At the PBEsol level, AuAg$_{2}$Pt$_{3}$Mg$_{6}$Ba$_{3}$ in Fmm2 (biaxial ε$_{∥}$ = +3%, (010) plane) shows a theoretical energy band gap of 0.00 eV.

According to LAK, Bi$_{4}$Rh$_{3}$CoP$_{4}$ in P1 (remark: doubtful: it includes the strain energy of another functional's geometry) has a heat of formation of -0.18 eV/atom.

According to WC, ZrY$_{2}$P$_{3}$ in P$\bar{3}$m1 has a DOS within ~0.2 eV of E$_{F}$ of 0.289 states/eV per atom.

According to PBEsol, MgPb3S2Se2 in R3m has an atomic volume of 25.0 A^3/atom.

According to PET-OMat-S (machine-learned potential), SnPb$_{2}$SSe$_{2}$ in Imm2 (remark: without LO-TO splitting) has a highest-frequency Γ mode without LO–TO splitting of 163 cm⁻¹.

At the MN12-SX level, ZnCoPtTa in F$\bar{4}$3m (remark: not the ground state) shows a magnetization M of 0.50 Bohr magnetons per atom.

According to rev-vdW-DF2, Cu$_{2}$MgF$_{12}$ in P$\bar{4}$m2 (at 1 GPa) (remark: doubtful: the gap is so narrow that the bands may be inverted) has an electron effective mass m* of 0.68 m₀.

According to LAK, AlInS$_{3}$ in Pm$\bar{3}$m has a heat of formation of -0.30 eV/atom.

At the PBEsol level, ZrLu$_{2}$CaO$_{6}$ in R3 shows an atomic volume of 13.5 A^3/atom.

According to MEAM (force field), CoCr$_{8}$ in I4/mmm (remark: without LO-TO splitting) has a highest-frequency Γ mode without LO–TO splitting of 299 cm⁻¹.

According to PBEsol+DMFT, Sn$_{3}$V$_{2}$S$_{3}$Se$_{7}$ in P3m1 (keeping the V$_{2}$Pt$_{3}$S$_{3}$Se$_{7}$ lattice) has a maximum long-time d-shell magnetic moment in the paramagnetic phase of 1.485 Bohr magnetons, a max. d-shell μ$_{inst}$ of 2.161 Bohr magnetons and a ratio of the quasiparticle effective mass to the band mass of 2.306.

At the r2SCAN+SOC level, Zn$_{2}$MoTi$_{2}$Zr in Cmmm (uniaxial strain ∥ [001]: +1.5%) shows a DOS within ~0.2 eV of E$_{F}$ of 0.861 states/eV per atom, a strain energy per atom of 1.144 meV atom⁻¹ and an axial stress under uniaxial loading (tensile positive) of 1.379 GPa.